Calculated properties

At the r²SCAN level, the (201) surface of Y4C5 [Pbam] shows a γ_surf of 1.04 J m⁻².
At the r²SCAN level, the (1 0 0) facet of tetragonal Ta4Ru [#87] shows a γ_surf of 2.94 J m⁻².
At the r²SCAN level, the (1 1 0) facet of orthorhombic BaGaF5 [#19] shows a γ_surf of 0.38 J m⁻².
At the PBEsol level, the (0 0 1) facet of tetragonal InGaBi2 [#115] shows a γ_surf of 0.29 J m⁻².